Simulation summary

crystal, case, functional, remark, Bader effective charge of the Si being attacked [e], atoms-in-molecules (AIM) net charge of the leaving carbon [e], Bader effective charge of the O atom originating from the molecule [e], Bader charge of the transferred hydrogen [e]
porous organosilicate glass (SiCOH) with two methyl groups to three Si (modelled as Si27C18O45H54), "reaction Si-CH3 + CH3OH → Si-OCH3 + CH4 of one molecule with one Si-CH3 bond, at one 1.85 Å bond picked for a low product, with the attacked Si bonded to 3 O and 1 C, and the leaving C to 3 H and 1 Si at angles of 111°, 111° and 112° to the bond, at the transition state", r2SCAN+rVV10, the glass is a bond-switching model, 3.19, -0.61, -1.29, 0.40